When V_Ga^× (12-fold site) in Ga5IrZr3 (space group P31m) (supercell size: 27 atoms, reference: pure elements) is calculated with PBEsol, the E_form is 2.00 eV.
When V_Cu^× (4-fold site) in Cu3AgSr2Sb4 (space group P-4m2) (supercell size: 30 atoms, reference: pure elements) is calculated with SevenNet-l3i5 (machine-learned potential), the E_form is 0.15 eV.
We ran r2SCAN on V_Pt^× (next to 4 Cu and 8 Pt) in CuPt3 (space group Cmmm) (32-atom supercell, Pt-rich conditions) and found that its E_form is 1.48 eV.
We ran rVV10 on a neutral Cl interstitial in ScHCl (space group R-3m) (24-atom cell, from the pure elements) and found that its E_form is 1.29 eV.
When Ag_In^× (next to 3 Ag, 3 Au, 3 In and 2 Ni) in In2AgAuNi (space group P3m1) (supercell size: 30 atoms, reference: pure elements) is calculated with PET-MAD-S 1.6 (machine-learned potential), the E_form is 0.62 eV.
We ran PBEsol on V_Co^× in NiCoMo2 (space group I4/mmm) (supercell size: 32 atoms, reference: pure elements) and found that its E_form is 2.04 eV.
We ran MACE-MPA-0 (machine-learned potential) on V_Pt^× (6-fold site) in Pt7Rh2La3 (space group C2/m) (supercell size: 36 atoms, reference: pure elements) and found that its E_form is 1.97 eV.
We ran HSE06 on v_V^× in a sheet of CdVI4 (supercell size: 36 atoms, reference: pure elements) (remark: doubtful: it includes the strain energy of another functional's geometry) and found that its E_form is 3.83 eV.
We ran r2SCAN on V_Rh^× (site 2 of 4) in Rh7Sc3P4 (space group C2/m) (supercell size: 28 atoms, reference: pure elements) and found that its E_form is 1.77 eV.
We ran r2SCAN on Au_Pt^× in AgAu4Pt (space group Cmmm) (supercell size: 36 atoms, reference: pure elements) and found that its E_form is -0.13 eV.
When V_Sb^× in AgAuSb (space group F-43m) (supercell size: 24 atoms, reference: pure elements) is calculated with PBEsol, the E_form is 1.87 eV.
When V_Au^× (next to 5 Au, 1 Ca and 4 Pt) in Au8Pt4Ca (space group C2/m) (supercell size: 26 atoms, reference: pure elements) is calculated with HSE06 (remark: doubtful: it includes the strain energy of another functional's geometry), the E_form is 0.75 eV.
We ran WC on a neutral F interstitial in AgRhF4 (space group P21/c) (24-atom cell, from the pure elements) (remark: doubtful: it includes the strain energy of another functional's geometry) and found that its E_form is -0.30 eV.
We ran rVV10 on V_S^× (site 3 of 5) in ordered MoS1.25Se0.25Te0.5 (space group Pm) (supercell size: 24 atoms, reference: pure elements) and found that its E_form is 3.44 eV.
When a neutral Ta vacancy in Hf3Ta2Ge3 (space group P63/mcm) (32-atom cell, from the pure elements) is calculated with r2SCAN, the E_form is 1.54 eV.
We ran r2SCAN on a neutral Se-on-Te antisite (site 1 of 3) in Hg6SSe2Te3 (space group P1) (36-atom cell, from the pure elements) (remark: doubtful: it includes the strain energy of another functional's geometry) and found that its E_form is -0.23 eV.